[r2SCAN] CuPdGe24Si32P6 (P1): bulk modulus = 86 GPa
[r2SCAN] MoRu5Ca24O36 (P-3): bulk modulus = 118 GPa
[r2SCAN] clinopyroxene ZnSiO3 (C2/c): bulk modulus = 87 GPa [observed: bulk modulus 75 GPa (clinopyroxene HT-C2/c)]
[r2SCAN] Nb5BaO8 (P4/m): bulk modulus = 187 GPa
[r2SCAN+U] BaLa8CoSi6O26 (P3): bulk modulus = 121 GPa
[r2SCAN] Pt2NiNaO6 (C2/m): bulk modulus = 65 GPa
[r2SCAN] Ni9La2Sb (Cmmm): bulk modulus = 141 GPa
[r2SCAN] VBa2Se4 (P21/m): bulk modulus = 27 GPa
[r2SCAN+U] V2TiO4 (P-1): bulk modulus = 166 GPa
[r2SCAN] AuLa3O (Pnma): bulk modulus = 69 GPa
[r2SCAN] ZrAgZn (P63/mmc): bulk modulus = 111 GPa
[r2SCAN] MgZn3Se4 (P-43m): bulk modulus = 61 GPa
[r2SCAN+rVV10] InSbSe (P21/m): bulk modulus = 29 GPa
[r2SCAN+rVV10] Ba3Ho4O9 (R32): bulk modulus = 119 GPa
[r2SCAN+rVV10] BaC4O4 (I4/mcm): bulk modulus = 57 GPa
[r2SCAN+rVV10] FeCH3PO3·H2O (P21): bulk modulus = 24 GPa